Computed values

## Ti4Zn (I4/mmm, tetragonal), (100) plane strained biaxially by +2.4%
HSEsol results
calculated band gap: 0.0 eV

## B2 AuMg, (001) plane strained biaxially by +1.5%
HSE06 results
calculated band gap: 0.0 eV

## TaNbRu (Fmmm, orthorhombic)
HSE12s+SOC results
calculated band gap: 0.0 eV

## Ti3Mo2Zn (P4/mmm)
r2SCAN results
resistivity times mean free path, ρλ (along c): 13.05 10⁻¹⁶ Ω m²